DFT results

compound; space group; theory; incompressibility [GPa]
Ta₂Nb₂Mn; No. 139; PET-OMat-S (machine-learned potential); 198
Nb₂Co₃Zn₂; No. 166; MACE-MPA-0 (machine-learned potential); 154